CH2 adsorbed on Mo(110) with an Br precoverage of 6.2 nm⁻², 1.12 nm² surface supercell
functional: rev-vdW-DF2
shortest bond from adsorbate C to surface Mo: 2.20 Å
shortest bond from adsorbate H to surface Mo: 1.98 Å
longest C-H bond length within the adsorbate: 1.17 Å